First-principles data

Task: estimate the r2SCAN+rVV10 result for L12 TaCo3 (+0.75% (110) biaxial strain).
Answer: near-Fermi-level density of states (DOS, window half-width ≈ 0.2 eV) 0.710 states/eV per atom and Fermi-surface average of v_F 3.002 10⁵ m/s

Q: What does DFT (LDA) give for SrPdGa3 [Cmcm, #63] (+2% uniaxial strain parallel to [100])?
A: The near-Fermi-level density of states (DOS, window half-width ≈ 0.2 eV) is 0.313 states/eV per atom.